Calculated properties

crystal; symmetry; functional; result
monoclinic Sr2SiO4 (distrontium silicate); P21/m; hybrid DFT (HSE06); "theoretical min. direct gap 6.25 eV; theoretical SOC-corrected band gap 5.92 eV"
trigonal As2Ra3S8; P-3m1; hybrid DFT (HSE06); "theoretical min. direct gap 2.33 eV; theoretical SOC-corrected band gap 2.34 eV; theoretical direct band gap with SOC 2.34 eV"
orthorhombic AgCuO4Pb; Imma; hybrid DFT (HSE06); "theoretical min. direct gap 1.32 eV; theoretical SOC-corrected band gap 0.84 eV; theoretical direct band gap with SOC 1.33 eV"
C6H6N2O5; P-1; hybrid DFT (HSE06); "theoretical min. direct gap 3.87 eV; theoretical SOC-corrected band gap 3.85 eV"